Simulation summary

At the DFT (r2SCAN) level, InZrSc4 (Pmmm, #47) shows an electronic DOS at the Fermi energy of 0.99 per eV per atom. According to DFT (r2SCAN), PbHgSr (P6_3mc, #186) has an electronic DOS at the Fermi energy of 0.12 per eV per atom. At the DFT (r2SCAN) level, Zn2Ag (Cmcm, #63) shows an electronic DOS at the Fermi energy of 0.23 per eV per atom. At the DFT (r2SCAN) level, SrIrGe3 (I4mm) shows an electronic DOS at the Fermi energy of 0.32 per eV per atom.